Compound  Symmetry  System  Theory  D(E) averaged from about 0.2 eV below to about 0.2 eV above EF [states/eV per atom]  Spin polarization near EF [%]  Largest local spin magnetic moment μ_spin [μB]
VO2  P42/mnm  on the lattice of NbO2  DFT (LDA)  0.725  89.65  0.837